First-principles data

* reaction CCHCCHCHO* + O* → CCHCCHCO* + OH* on the Ru(0001) surface: RPBE//rev-vdW-DF2 (remark: not checked against measurements) ΔE of reaction with adsorbates at infinite separation 0.38 eV